First-principles data

At the PBEsol level, Y2FeC (space group Immm) (spins ferromagnetic) shows a total magnetic moment per atom of 0.20 μB/atom.

At the LDA level, Ca<sub>3</sub>NbAu<sub>4</sub> (space group P4/mmm) (remark: doubtful: it includes the strain energy of another functional's geometry) shows a heat of formation of -0.52 eV/atom.

According to PET-OMat-S (machine-learned potential), SrCo2Al9 (space group P6/mmm) has an atomic volume of 17.7 Å³/atom.

At the SevenNet-l3i5 (machine-learned potential) level, LuCu<sub>2</sub>O<sub>4</sub> (space group I4<sub>1</sub>/a) (-1% uniaxial strain parallel to [001]) shows an atomic volume of 10.7 Å³/atom.